{"compound": "hexagonal Ga2TeSe", "space_group": "P63mc, No. 186", "system": "2D sheet, thickness of 2 layers", "method": "revTPSS", "CBM effective mass [m_e]": 0.15}